Simulation summary

crystal  symmetry  case  method  calculated E_gap [eV]  measured
wurtzite-derived Zn₃MoN₄  -  -3% biaxial (001) strain at constant perpendicular cell length  DFT (PBEsol)  2.11  -
GaBNP  Pmc21  -  HSE06 hybrid DFT  1.39  -
monoclinic ordered In₀.₂₅Ga₀.₇₅As  Pm  -  r2SCAN meta-GGA  0.44  In0.25Ga0.75As (alloy, F-43m): band gap 1.18 eV (film, strained on GaAs, optical measurement)
tetragonal NbRhPtZn  I4̄m2  -  HSE06 hybrid DFT  0.00  -